Computed values

With HSE06, we obtain for LuMo5 (P4/mmm) a density of states within about 0.2 eV of the Fermi level of 0.622 states/eV per atom.